DFT results

compound; symmetry; system; theory; remark; result; lab value
ZnNi2La2(100) surface; Immm; thickness t = 4.3 Å; HSE12s+SOC; -; work function Φ 2.80 eV; -
AlCl3; R-3; -; LAK; doubtful: it includes the strain energy of another functional's geometry; E_f -1.81 eV per atom; AlCl3 (monoclinic, C2/m): formation enthalpy = -704 kJ/mol (298.15 K)
Sr2N2Cl; C2/c; neutral Cl antisite on the N site (Cl_N), periodic cell with 30 atoms; r2SCAN; -; "average outward relaxation of the first-neighbor shell around the defect 0.034 Å; maximum displacement of a host atom from its unrelaxed position 0.467 Å"; -
Pt3Hf5; I4/mcm; neutral vacancy on the Hf sublattice (V_Hf) (4-fold site), periodic cell with 32 atoms; r2SCAN+SOC; -; density of states within about 0.4 eV of the Fermi energy 0.907 states/eV per atom; -
Sn3Pd12Ca; P4/mmm; Sb replacing Sn (Sb_Sn) (site 2 of 2), site fraction 1/6; LDA; -; density of states within about 0.4 eV of the Fermi energy 0.503 states/eV per atom; -
ordered Cd0.4Zn0.6S0.8Se0.2(100) surface; Imm2; thickness t = 7.9 Å; Stillinger-Weber (force field); -; surface energy per unit area 1.01 J/m^2; -
W3TaS7Se; Pm; neutral vacancy on the S sublattice (V_S) (site 6 of 7), 24-atom cell, chemical potentials of the pure elements; r2SCAN+D3(BJ); -; formation energy 3.75 eV; -
CuFrCl3; C2/c; O replacing Cl (O_Cl) (5-fold site), site fraction 1/18; r2SCAN+rVV10; -; "total spin moment per cell 5 Bohr magnetons; largest local magnetic moment (spin contribution) 0.634 Bohr magnetons"; -
ZnPdSr6; P-31c; Ni replacing Pd (Ni_Pd), site fraction 1/4; r2SCAN; -; density of states within about 0.4 eV of the Fermi energy 0.885 states/eV per atom; -
SrCsN9; C2/c; S replacing N (S_N) (site 2 of 5), site fraction 1/36; r2SCAN; -; ΔE_sub 0.82 eV; -
YRhAu2; I-4m2; neutral Rh-on-Au antisite (site 2 of 2), 32-atom cell; HSE06; -; density of states within about 0.4 eV of the Fermi energy 0.347 states/eV per atom; -
ordered Ba0.5Sr0.5PdP(11-20) surface; P-3m1; thickness t = 4.1 Å; HSE06; -; work function Φ 2.47 eV; -